With r²SCAN+rVV10, we obtain for an isolated slab with 8 metal-atom layers built from bulk P21/c ZrO2 in the (-111) orientation (each face losing 4 O per 44 Å² and gaining 2 F for every O lost) (remark: not checked against measurements) a mean surface M–(μ_3-O) bond distance of 2.07 angstrom, a mean net Bader charge of surface O coordinated to 3 metal atoms of -1.26 e, a mean surface M–(μ_4-O) bond distance of 2.21 angstrom and a mean net Bader charge of surface O coordinated to 4 metal atoms of -1.33 e.
Calculations on a freestanding (111)-oriented film of cubic HfO2 (P-43m, 5 cation layers thick) (at -4.5% biaxial strain, bare, held to its symmetry) with r²SCAN+rVV10 (remark: not checked against measurements; keeps its phase only while its symmetry is held) yield a mean bond length of oxygen with 3 cation neighbours on the negatively polarised face of 2.16 angstrom, an average net Bader charge of O with 3 cation neighbors at the P− surface of -1.34 e, a mean bond length of oxygen with 4 cation neighbours on the negatively polarised face of 2.19 angstrom and an average net Bader charge of O with 4 cation neighbors at the P− surface of -1.34 e.
With r²SCAN+rVV10, we obtain for a free-standing Hf0.5Zr0.5O2 slab (parent phase: polar orthorhombic Pca21, orientation: (110), cation layers: 8) (2 H2O adsorbed for every 37 Å² of each face, alternately stacked Hf and Zr planes, polar direction parallel to c) (remark: not checked against measurements; sensitive to the arrangement of H) an average bond length d_avg of O coordinated to 3 metal atoms at the surface with higher E_vac of 2.09 angstrom, a mean net atomic charge from Bader analysis for oxygen bonded to 3 cations at the surface with the higher vacuum energy level of -1.32 e, an average bond distance d_avg on the higher-vacuum-level face for OH coordinated by 1 cation of 1.98 angstrom, a mean q_Bader of OH bound to 1 cation (face with higher E_vac) of -0.66 e, an average bond length d of OH with 2 cation neighbors on the higher-vacuum-level side of 2.17 angstrom and an average Bader charge q(OH) at sites with 2 nearest-neighbour cations on the face of higher vacuum level of -0.69 e.